Calculated properties

We ran r2SCAN+rVV10 on tetrakis(dimethylamido)hafnium adsorbed on a full inhibitor layer of butyltrihydroxysilane (bound by Si(nBu)(OH)3 + H* → SiC4H11O2* + H2O; 2.8 per nm²), less one molecule per cell, on a-SiO2 with an OH site density of 4.1 sites/nm² (1.45 nm² supercell) (remark: a better pose may have been missed; one patch of a glass that a learned potential made; the slab has a lower form) and found that its closest approach of the molecule's N to any inhibitor Si atom is 1.95 Å, its closest approach of the molecule's Hf to any inhibitor O atom is 2.22 Å, its height of the precursor Hf atom above the topmost heavy atom of the undisturbed layer is 0.0 Å and its net Bader charge of the adsorbed molecule is 0.01 e.